First-principles data

With hybrid DFT (HSE06), we obtain for neutral antisite molybdenum on the niobium sublattice in Nb₂WMo in #123 (supercell of 32 atoms) a density of states within about 0.4 eV of the Fermi level of 0.557 states/eV per atom. With r2SCAN+rVV10, we obtain for SnPbCd₂Br₄I₄ in #2 a mean distance from Sn to its 6 nearest neighbours of 3.058 Å. Calculations on Fe substituting for Sn in SrSnO3 in Imma (1 in 6) with DFT (PBEsol) yield a net spin moment of the cell of 4 μB and a largest spin moment on one atom of 3.130 μB. Calculations on the (11-20) ZrNbRuC surface in #187 (7.8 Å thick) with r2SCAN+SOC (remark: doubtful: it includes the strain energy of another functional's geometry) yield a surface energy of 2.2 J/m². Calculations on a phosphorus substitutional on carbon (site 4 of 5) in Ti₃VWC₅ in #160 (on 1 of 20 sublattice sites) with hybrid DFT (HSE06) yield a density of states within about 0.4 eV of the Fermi level of 0.187 states/eV per atom. Calculations on W₂Cu₃Pt₉Ni₂ in #42 with DFT (PBEsol) yield a formation energy of -0.1 eV per atom. Calculations on a neutral Ta interstitial in HfTa3C2 in P63/mmc (48-atom cell, from the pure elements) with hybrid DFT (HSE06) (remark: doubtful: it includes the strain energy of another functional's geometry) yield a formation energy of 6.9 eV. Calculations on the (100) RhPt₂B surface in #59 (8.3 Å thick) with SG4 (remark: doubtful: it includes the strain energy of another functional's geometry) yield a surface energy of 2.2 J/m². Calculations on the (100) CdHg₂S₃ surface in #36 (12.4 Å thick) with DFT (PBEsol) yield a calculated band gap of 1.0 eV. Calculations on Mg₇In₄Sn in #164 with DFT-LDA yield a density of states within about 0.4 eV of the Fermi level of 0.349 states/eV per atom. Calculations on the (11-20) Ag₃Cu₂Al₂ surface in #160 (5.6 Å thick) with DFT (PBEsol) yield a work function of 4.1 eV. Calculations on neutral antisite arsenic on the phosphorus sublattice (site 2 of 3) in Ga₆P₅As in #3 (supercell of 24 atoms) with hybrid DFT (HSE06) yield a calculated widest gap near the Fermi level of 2.154 eV and a calculated gap between filled and empty levels of 2.154 eV.